{"formula": "Cs3RbHFBr2", "sg": "Pm", "xc": "DFT-r2SCAN", "cell volume per atom [A^3/atom]": 36.7}
{"formula": "CoPtF6", "sg": "R-3", "case": "-1.6% equibiaxial strain in (10-10)", "xc": "PBEsol+DMFT", "largest long-lived d-shell local moment in the paramagnetic state [μB]": 2.915, "largest instantaneous d-shell moment m_inst [μB]": 2.932}
{"formula": "FrLi3S2", "sg": "P-3m1", "xc": "SCAN+rVV10", "cell volume per atom [A^3/atom]": 31.8}
{"formula": "Zn2Y2Cu2As3P", "sg": "Cm", "case": "-1% biaxial strain in the (001) plane", "xc": "DFT-r2SCAN", "longest Y–neighbour distance in the first coordination sphere [Å]": 3.548, "strain perpendicular to the (001) plane [%]": 1.081}